Calculated properties

[r²SCAN+rVV10] freestanding (011)-oriented ZrO₂ thin film 8 cation layers thick, cut from the ferroelectric orthorhombic Pca2_1 phase, polar axis ∥ c, double-sided NH₃ adsorption at 1 per 38 Å² per face (remark: not checked against measurements; it may have no barrier to the lower form; only metastable): interlayer separation Δz between cation planes 1 and 2 (plane 1 at the positive polar surface) = 1.452 Å, interlayer separation Δz between cation planes 2 and 3 (plane 1 at the positive polar surface) = 1.996 Å, interlayer separation Δz between cation planes 3 and 4 (plane 1 at the positive polar surface) = 1.725 Å, interlayer separation Δz between cation planes 4 and 5 (plane 1 at the positive polar surface) = 1.901 Å, interlayer separation Δz between cation planes 5 and 6 (plane 1 at the positive polar surface) = 1.697 Å, interlayer separation Δz between cation planes 6 and 7 (plane 1 at the positive polar surface) = 1.934 Å
[r²SCAN+rVV10] a free-standing (001) film of 8 cation layers cut from polar orthorhombic (Pca21) HfO2, polar axis c, with 2 H2O taken up on each face and 1 × (H⁺ taken off on the positive face and H⁺ added on the negative face) per 26 Å² cell (remark: not checked against measurements): interlayer separation Δz between cation planes 1 and 2 (plane 1 at the positive polar surface) = 2.514 Å, interlayer separation Δz between cation planes 2 and 3 (plane 1 at the positive polar surface) = 2.504 Å, interlayer separation Δz between cation planes 3 and 4 (plane 1 at the positive polar surface) = 2.512 Å, interlayer separation Δz between cation planes 4 and 5 (plane 1 at the positive polar surface) = 2.513 Å, interlayer separation Δz between cation planes 5 and 6 (plane 1 at the positive polar surface) = 2.513 Å, interlayer separation Δz between cation planes 6 and 7 (plane 1 at the positive polar surface) = 2.521 Å